DFT results

amorphous Si95Ba5 oxide by DFT (r2SCAN) (remark: a learned potential made the glass) -> static dielectric constant 4.601
Se-As-Sb glass (17 at.% As and 13 at.% Sb, balance Se) by r²SCAN+rVV10 (remark: a learned potential made the glass; this method failed its lab check; its conductivities tend to be low) -> Allen-Feldman thermal conductivity (100 K) 0.135 W/(m K), Allen-Feldman thermal conductivity (150 K) 0.143 W/(m K), Allen-Feldman thermal conductivity (200 K) 0.145 W/(m K), Allen-Feldman thermal conductivity (250 K) 0.147 W/(m K), Allen-Feldman thermal conductivity (400 K) 0.149 W/(m K), Allen-Feldman thermal conductivity (500 K) 0.149 W/(m K)